First-principles data

| crystal | space group | functional | refractive index at 589 nm (along a) | refractive index at 589 nm (along b) | refractive index at 589 nm (along c) |
|---|---|---|---|---|---|
| orthorhombic In3VF6 | Pnnm | r2SCAN+U shifted to the HSE06 gap | 1.93 | 2.22 | 3.31 |